First-principles data

Task: estimate the PET-MAD-S 1.6 (machine-learned potential) result for In2Ga3P2As3 in Imm2.
Answer: V/N 23.9 Å3/atom

Q: What does r2SCAN+rVV10 give for CaNi4AsP2 in P4/mmm?
A: The V/N is 13.6 Å3/atom.

Q: What does PET-OMat-S (machine-learned potential) give for CaPb2WO6 in C2/m?
A: The V/N is 14.8 Å3/atom.

Q: What does HSE06+D3(BJ) give for MgAlBF8 in Cm?
A: The V/N is 12.9 Å3/atom.

Q: What does MS1 give for Ni2Al3In in Pn-3m?
A: The V/N is 16.1 Å3/atom.

Task: estimate the PBEsol result for Fr2PdH6 in Fm-3m (at 3 GPa).
Answer: V/N 17.4 Å3/atom

Task: estimate the optB86b-vdW result for Ti2Te in P6_3/mmc.
Answer: V/N 19.9 Å3/atom

Task: estimate the PBEsol result for MgGeN2 in R-3m (+1% uniaxial strain along [11-20]).
Answer: V/N 9.5 Å3/atom